tetragonal Ir4Ru5 [I4/mmm, tetragonal] / HSE06 / calculated band gap 0.00 eV
rhombohedral MgI2 [R-3m, rhombohedral] / HISS / calculated band gap 4.93 eV
monoclinic Mg2Pb3GeSn2Se8 [C2/m, monoclinic] / HSE06 / calculated band gap 0.47 eV
Sr2PdIn2Sn4 [I4/mmm], (101) surface, 17.0 Å film / HSE06 / calculated band gap 0.00 eV
monoclinic ZrTe2 (010) surface [C2/m, monoclinic], film 7.7 angstroms in thickness / optB88-vdW / calculated band gap 0.00 eV
tetragonal TlCdF2Br [P4mm, tetragonal], freestanding sheet, 1L / HSE12s / calculated band gap 1.42 eV
monoclinic ordered Sr0.5Ca0.5I2 [P2/m, monoclinic] / vdW-DF3-opt2 / calculated band gap 3.57 eV
rhombohedral La2Al2Se [R-3m, rhombohedral] / PBEsol / calculated band gap 0.00 eV
BaCuNiF6 [C2] / PBEsol+DMFT / calculated band gap 6.51 eV
rhombohedral CoPdGe2Si2 (11-20) surface [R3m, rhombohedral], film 4.0 angstroms in thickness / HSE06 / calculated band gap 0.00 eV
orthorhombic Sc4AlInN6 [Cmmm, orthorhombic] / evGW0@r2SCAN / calculated band gap 1.40 eV
NbNiAs [Pnma], (001) surface, 10.8 Å film / HSE06 / calculated band gap 0.00 eV